Computed values

Crystal	Space group	System	Method	Result
Cr-Ir compound CrIr3	Pm-3m	niobium-on-chromium substitution (Nb_{Cr}), 1/8 substitution	r2SCAN meta-GGA	density of states within about 0.4 eV of the Fermi level 0.702 states/eV per atom; spin polarisation near the Fermi level 34.79 %; largest spin moment on one atom 2.483 μB
Sc-Pt-Ag compound ScPtAg	P4/nmm	-	DFT (PBEsol)	volume 17.4 Å³ per atom
Sr3AlGaAs4	Cm	-	DFT (PBEsol)	formation energy -0.86 eV per atom
Mg2CoBr6	P-31m	sheet, 2 layers	vdW-DF2	magnetic moment 0.33 μB per atom